compound; functional; result
single Pd adatom on clean GaN(10-10); r²SCAN+rVV10; "shortest distance to an N atom at the most stable adsorption site 2.06 Å; Δz from the clean surface's topmost atom, at the most stable binding site 1.62 Å; Bader partial charge at the energetically preferred site 0.01 e; adatom spin moment magnitude (Hirshfeld) at the preferred adsorption site 0.00 μ_B"
single W adatom on clean AlN(10-10); r²SCAN+rVV10; "distance to the closest N atom at the transition state for the easiest surface hop 1.87 Å; zTS − z_top(clean) for the lowest-barrier hop 1.75 Å; atoms-in-molecules (AIM) charge at the saddle point of the minimum-barrier hop -0.08 e; magnitude of the Hirshfeld atomic spin population N↑ − N↓ of the adatom at the easiest hop's saddle point 3.43 μ_B"